compound & system & theory & mean distance between bonded tin and sulfur atoms [angstrom] & mean distance between bonded tin and carbon atoms [angstrom] & min. intermol. H-H dist. [angstrom] & smallest intermolecular C–H separation [angstrom] & smallest intermolecular N–H separation [angstrom] \\
\hline
solid Sn(C8H14NS2)2(Me)2 (C8H14NS2 has SMILES CN(C(=S)[S-])C1CCCCC1) & molecular crystal, space group Pnma, Z = 4 & rev-vdW-DF2 & 2.581 & 2.157 & 2.05 & 2.66 & 2.59 \\